Q: What does DFT-PBEsol give for Ge1 Si1 Zr1 (Cmcm)?
A: The formation energy is -0.73 eV/atom.

Task: estimate the DFT (r2SCAN) result for the cobalt platinum nitride Co₃PtN (P6₃/mmc).
Answer: formation energy 0.19 eV/atom

Task: estimate the r2SCAN+rVV10 result for the lithium technetium chloride Li₂TcCl₆ (R3̄).
Answer: formation energy -1.56 eV/atom

Q: What does DFT-PBE give for Sc3FeC4 (Immm)?
A: The formation energy is -0.45 eV/atom.

Q: What does DFT (r2SCAN) give for the strontium lutetium copper telluride SrLuCuTe₃ (Cmcm)?
A: The formation energy is -1.36 eV/atom.

Q: What does DFT (r2SCAN) give for the nickel gold arsenide NiAuAs₂ (P3̄m1) (no spin)?
A: The formation energy is -0.08 eV/atom.

Task: estimate the DFT (r2SCAN) result for Ni1 P1 Pa2 Sb1 (P6₃/mmc).
Answer: formation energy -0.92 eV/atom

Task: estimate the DFT (r2SCAN) result for the barium gallium silicide BaGaSi (P6̄m2).
Answer: formation energy -0.56 eV/atom

Task: estimate the DFT (r2SCAN) result for the cesium chromium tin chloride Cs₂CrSnCl₆ (I4/mmm).
Answer: formation energy -1.72 eV/atom

Q: What does r2SCAN+rVV10 give for the sodium dysprosium indium selenide Na₂DyInSe₄ (R3̄m)?
A: The formation energy is -1.50 eV/atom.

Task: estimate the r2SCAN+U result for the cesium manganese vanadium oxide CsMnVO₄ (P1).
Answer: formation energy -2.29 eV/atom

Task: estimate the DFT (r2SCAN) result for barium hydride iodide (BaHI) (P4/nmm).
Answer: formation energy -1.45 eV/atom

Q: What does DFT (r2SCAN) give for F2 Na1 O2 V1 (P2₁)?
A: The formation energy is -2.82 eV/atom.

Task: estimate the DFT (r2SCAN) result for the yttrium tantalum carbide YTa₃C₄ (P4/mmm).
Answer: formation energy -0.54 eV/atom

Q: What does DFT (r2SCAN) give for Na3Fe5O8 (P1)?
A: The formation energy is -1.64 eV/atom.

Task: estimate the r2SCAN+rVV10 result for cesium nitrite (CsNO₂) (P3₁21).
Answer: formation energy -1.05 eV/atom
Measurements on CsNO2 (Pm-3m) find a formation enthalpy of -0.921 eV/atom (298 K).